{"formula": "(211) O12 Pd3 Sr1 Ti4 surface", "sg": "Im-3", "xc": "DFT-r2SCAN", "surface energy [J/m²]": 1.23}
{"formula": "(110) Al5 Ge1 Zr2 surface", "sg": "Cmmm", "xc": "DFT-PBEsol", "surface energy [J/m²]": 1.56}
{"formula": "(31-1) Hf2 O6 Ti1 surface", "sg": "C2/c", "xc": "r2SCAN+U", "surface energy [J/m²]": 1.18}
{"formula": "(311) B3 Os2 Ru1 Zr3 surface", "sg": "Pmma", "xc": "DFT-r2SCAN", "surface energy [J/m²]": 2.73}
{"formula": "(110) Cu3 S1 Se2 surface", "sg": "Cmcm", "xc": "DFT-r2SCAN", "surface energy [J/m²]": 0.43}
{"formula": "Ru3Rh", "sg": "P21/m", "case": "(001) surface", "xc": "DFT-r2SCAN", "surface energy [J/m²]": 2.41}
{"formula": "(001) Be1 Na3 P3 Zn2 surface", "sg": "Cmcm", "xc": "DFT-r2SCAN", "surface energy [J/m²]": 0.57}
{"formula": "(001) Nb1 Se2 Te2 surface", "sg": "C2/c", "xc": "r2SCAN+rVV10", "surface energy [J/m²]": 0.20}
{"formula": "(110) Cu1 O3 Sc1 surface", "sg": "Pnma", "xc": "DFT-r2SCAN", "surface energy [J/m²]": 1.50}
{"formula": "(102) C2 Hf3 surface", "sg": "Fddd", "xc": "DFT-r2SCAN", "surface energy [J/m²]": 2.42}
{"formula": "(100) L21 ScAg2In surface", "xc": "DFT-r2SCAN", "surface energy [J/m²]": 1.29}
{"formula": "(10-11) C2 Ta1 W1 surface", "sg": "P6_3/mmc", "xc": "DFT-r2SCAN", "surface energy [J/m²]": 2.25}
{"formula": "(411) Al2 O5 Sr2 surface", "sg": "Ima2", "xc": "DFT-r2SCAN", "remark": "may be polar", "surface energy [J/m²]": 1.29}
{"formula": "Sb2SeBr4", "sg": "P1", "case": "(10-1) surface", "xc": "r2SCAN+rVV10", "surface energy [J/m²]": 0.14}
{"formula": "(011) Mg2 Zn1 surface", "sg": "Ibam", "xc": "DFT-r2SCAN", "surface energy [J/m²]": 0.86}
{"formula": "(101) Ca5 Pt3 surface", "sg": "I4/mcm", "xc": "DFT-r2SCAN", "surface energy [J/m²]": 0.74}
{"formula": "(1-11) tellurium chloride pentafluoride surface", "sg": "P1", "xc": "r2SCAN+rVV10", "surface energy [J/m²]": 0.15}
{"formula": "(001) Ge1 Ir1 Pd2 Te2 surface", "sg": "Pnma", "xc": "DFT-r2SCAN", "surface energy [J/m²]": 0.39}
{"formula": "(123) magnesium sulphate surface", "sg": "I-4", "xc": "DFT-r2SCAN", "surface energy [J/m²]": 0.56}
{"formula": "(010) B2 O6 S1 surface", "sg": "P2_1/c", "xc": "DFT-r2SCAN", "surface energy [J/m²]": 0.17}
{"formula": "(100) ordered In0.25Al0.75Sb surface", "sg": "P-43m", "xc": "r2SCAN+rVV10", "surface energy [J/m²]": 0.93}
{"formula": "(0001) Ac3 O4 surface", "sg": "P-31m", "xc": "DFT-r2SCAN", "surface energy [J/m²]": 0.54}
{"formula": "(331) Be1 Co1 Cu1 Si1 surface", "sg": "F-43m", "xc": "DFT-r2SCAN", "surface energy [J/m²]": 1.54}
{"formula": "(10-2) Br5 Ca1 S3 Sb3 surface", "sg": "Pm", "xc": "r2SCAN+rVV10", "surface energy [J/m²]": 0.25}
{"formula": "(112) Al4 Ca1 surface", "sg": "I4/mmm", "xc": "DFT-r2SCAN", "surface energy [J/m²]": 0.74}
{"formula": "(11-22) Er2 Rh1 Si3 surface", "sg": "P6_3/mmc", "xc": "r2SCAN+rVV10", "surface energy [J/m²]": 1.75}
{"formula": "(011) As7 Na2 Te12 surface", "sg": "C2/m", "xc": "DFT-r2SCAN", "remark": "perhaps lowered by a distortion", "surface energy [J/m²]": 0.13}
{"formula": "(10-10) F12 H12 K1 N3 Sn4 surface", "sg": "R3", "xc": "DFT-r2SCAN", "surface energy [J/m²]": 0.13}
{"formula": "(011) Al5 Ge1 Ni2 surface", "sg": "P2_1/m", "case": "non-spin-polarized", "xc": "DFT-r2SCAN", "surface energy [J/m²]": 1.17}
{"formula": "V3WRe5Al", "sg": "I4/mmm", "case": "(114) surface", "xc": "DFT (LDA)", "surface energy [J/m²]": 3.79}
{"formula": "(210) barium iron tantalate surface", "sg": "Fm-3m", "xc": "r2SCAN+U", "surface energy [J/m²]": 1.30}
{"formula": "LaBiO4", "sg": "P2/c", "case": "(110) surface", "xc": "DFT-r2SCAN", "remark": "may be polar", "surface energy [J/m²]": 0.93}